Computed values

[r2SCAN+U] LiV4O10 (P1): field gradient Vzz (Li) = 0.10 ×10²¹ V/m², field gradient's asymmetry (Li) = 0.89, quadrupole coupling size (Li) = 0.097 MHz, highest NQR line (Li) = 0.054 MHz
[r2SCAN meta-GGA] rhombohedral Sc4Pt3Au (No. 166): electrons per atom (filled shells, Sc 3d) = 1.8, band centre from the Fermi level (filled shells, Sc 3d) = -2.93 eV, electrons per atom (filled shells, Pt 5d) = 9.0, band centre from the Fermi level (filled shells, Pt 5d) = -3.78 eV, electrons per atom (filled shells, Au 5d) = 9.6, band centre from the Fermi level (filled shells, Au 5d) = -5.43 eV
[r2SCAN meta-GGA] hexagonal Ti6MnSb2 (No. 189): sizes of spin moments (with spin-orbit coupling, Mn) = 2.28 μB
[r2SCAN+rVV10] orthorhombic La4P3F (No. 65): permittivity at 633 nm (ε1) = 5.8, permittivity at 633 nm (ε2) = 3.1
[r2SCAN meta-GGA] tetragonal Rb2ZnF5 (No. 123): hole mass (in the ab plane) = 25 m_e, hole mass (along c) = 0.81 m_e
[r2SCAN meta-GGA] trigonal ScAl2Ge2 (No. 164): quadrupole coupling size (Al) = 0.388 MHz, highest NQR line (Al) = 0.116 MHz, field gradient Vzz (Ge) = -0.03 ×10²¹ V/m²
[r2SCAN meta-GGA] orthorhombic ZrPdAl2 (No. 62): permittivity at 633 nm (ε1) = -0.16, permittivity at 633 nm (ε2) = 27
[r2SCAN+rVV10] monoclinic Rb6Au2OBr2 (No. 12): energy of formation = -1.1 eV per atom
[r2SCAN meta-GGA] cubic ZrCoIrZn (No. 216): states at Fermi level with spin-orbit coupling = 0.34 per eV per atom, cohesive energy with spin-orbit coupling = 5.00 eV/atom
[r2SCAN+rVV10] Ca3Y3ScSe8 (R-3m): resistivity times mean free path along worst axis = 32.9 ×10⁻¹⁶ Ω m²
[r2SCAN meta-GGA] orthorhombic La2GaGe3 (No. 69): width of hyperbolic range = 0.00 eV, mean interband ε2 from 800 to 2500 nm = 42
[r2SCAN meta-GGA] Nb2CAs MAX phase: electrons per atom (filled shells, Nb 4d) = 4.1, band centre from the Fermi level (filled shells, Nb 4d) = -3.76 eV, electrons per atom (filled shells, C 2p) = 3.2, band centre from the Fermi level (filled shells, C 2p) = -4.73 eV, electrons per atom (filled shells, As 4s) = 1.5, band centre from the Fermi level (filled shells, As 4s) = -11.98 eV